Simulation summary

* La2Zn3Al6 (P-62m): r2SCAN absorption cross section per particle volume (C_abs/V) for a small sphere immersed in water, 400 to 700 nm 9.4 μm²/μm³, absorption cross section per particle volume (C_abs/V) for a small sphere immersed in water, 700 to 1350 nm 2.8 μm²/μm³